According to optB88-vdW, L10 NiCu [P4/mmm] (-0.5% uniaxial strain along [110]) (remark: doubtful) has a density of states within about 0.2 eV of the Fermi energy of 1.176 states/eV per atom.

At the r²SCAN level, LiPd2Sn [Fm-3m] shows a density of states within about 0.2 eV of the Fermi energy of 0.375 states/eV per atom, an average Fermi velocity of 9.274 10⁵ m/s, a Voigt–Reuss–Hill shear modulus of 25.66 GPa, a Young's modulus E in the Hill approximation of 71.82 GPa, a c$_{11}$ of 127.4 GPa and a c$_{12}$ of 115.0 GPa.

At the GGA-PBE level, trigonal AgAuCuSn [P3m1] shows a density of states within about 0.2 eV of the Fermi energy of 0.342 states/eV per atom.

According to r²SCAN, famatinite (Cu$_{3}$SbS$_{4}$) (+1.5% biaxial strain in the (100) plane) has a density of states within about 0.2 eV of the Fermi energy of 0.151 states/eV per atom, a strain-induced change in total energy of 2.082 meV atom⁻¹ and an avg. in-plane stress (+ = tension) of 1.216 GPa.

At the DFT-LDA level, Si4GeSn3 [P2] (+3% uniaxial strain along [010]) shows a density of states within about 0.2 eV of the Fermi energy of 0.053 states/eV per atom.

At the r²SCAN level, trigonal ScGe$_{2}$GaTe$_{5}$ [P3m1] (on the lattice of ScGe2SbTe5) shows a density of states within about 0.2 eV of the Fermi energy of 0.328 states/eV per atom.

At the GGA-PBE level, tetragonal Sr$_{2}$RuNbO$_{6}$ [I4/m] (-1% biaxial strain in the (001) plane) shows a density of states within about 0.2 eV of the Fermi energy of 0.331 states/eV per atom, a spin polarization P close to the Fermi level of -86.61 %, a highest spin moment of any atom of 0.767 μB, a strain-induced change in total energy of 2.705 meV atom⁻¹ and an avg. in-plane stress (+ = tension) of -3.122 GPa.

According to GGA-PBEsol, tetragonal PtPd [P4/mmm] (on the lattice of FePd) has a density of states within about 0.2 eV of the Fermi energy of 1.539 states/eV per atom and an average Fermi velocity of 3.991 10⁵ m/s.